First-principles data

OFR2 gives AgAuBa2O4 (C2/m, No. 12) a harmonic mean of the directional hole effective masses of 1.357 m₀.
PBEsol gives K2PF5 (I4mm) (remark: doubtful) a harmonic mean of the directional hole effective masses of 4.794 m₀.
r2SCAN gives NaLa2TaS6 (P21/c) a harmonic mean of the directional hole effective masses of 0.617 m₀ and a maximum zone-centre vibrational frequency of the computational cell of 384.5 cm^-1.
TM predicts that Sn2Ge3SeTe4 (R3m) has a harmonic mean of the directional hole effective masses of 0.357 m₀.